With r2SCAN, we obtain for Ba2Pt5Ge4 (Cmce) a V/N of 21 A^3/atom.